DFT results

Crystal & Space group & Theory & Remark & ΔE$_f$ [eV/atom] \\
\hline
B20 RuGe & P2$_1$3, cubic & rSCAN & doubtful: it includes the strain energy of another functional's geometry & -0.28 \\
La4Pt4I3Br & Cm & PET-OMat-S+D3(BJ) (machine-learned potential) & - & -1.43 \\
KSbTe$_2$ & R3m, rhombohedral & r²SCAN & - & -0.61 \\
Al$_3$Ga$_2$N$_4$As & R3m, rhombohedral & HSE & - & -0.82 \\
In$_4$AlN$_3$Sb$_2$ & Cm, monoclinic & r²SCAN & - & -0.09 \\
RuCuIn & P4/nmm, tetragonal & LAK & doubtful: it includes the strain energy of another functional's geometry & 0.08 \\
Ta5NbRu2 & I4/mmm & GGA-PBEsol & - & -0.26 \\
MnNbVO$_6$ & P1, triclinic & r²SCAN & doubtful: it includes the strain energy of another functional's geometry & -2.58 \\
SrMoIr & P4/nmm & GGA-PBEsol & - & 0.01 \\
Mg$_2$NiPd & Fm$\bar{3}$m, cubic & PET-OMat-S (machine-learned potential) & - & -0.42 \\
Mn$_2$FeCo$_3$Si$_6$ & C2/m, monoclinic & RPA@PBEsol & doubtful: it includes the strain energy of another functional's geometry & -0.30 \\
AgZn2InSe4 & I-42m & r²SCAN & - & -0.68 \\
Pb3SSeTe & P3m1, no. 156 & r²SCAN & - & -0.43 \\
LaSc$_2$In$_3$ & P4/mmm, tetragonal & r²SCAN & - & -0.57 \\
Pd$_2$NiSn & P4/mmm, tetragonal & r²SCAN & - & -0.33 \\
ordered In$_{0.2}$Al$_{0.8}$P & I$\bar{4}$, tetragonal & r²SCAN & - & -0.67 \\
Al$_3$B$_2$P$_3$Sb$_2$ & R3m, rhombohedral & HSE & doubtful: it includes the strain energy of another functional's geometry & -0.11 \\
LaPtSi2 & R-3m & PET-OMAD-S (machine-learned potential) & - & -1.03 \\
CaAg$_2$SnTe$_4$ & I$\bar{4}$2m, tetragonal & SevenNet-l3i5 (machine-learned potential) & - & -0.46 \\
Al$_5$N$_2$P$_3$ & Imm2, orthorhombic & MACE-MPA-0 (machine-learned potential) & - & -0.80 \\
Ti$_2$Mo$_2$CN & Imm2, orthorhombic & LDA & - & -0.76 \\
TiW$_2$Ir & P4$_2$/mmc, tetragonal & GGA-PBEsol & - & -0.30 \\
LaCuSe$_2$ & R$\bar{3}$m, rhombohedral & PET-MAD-S 1.6 (machine-learned potential) & - & -1.33 \\
Zr$_4$Ga$_2$CN & P$\bar{3}$m1, trigonal & WC & doubtful: it includes the strain energy of another functional's geometry & -1.05 \\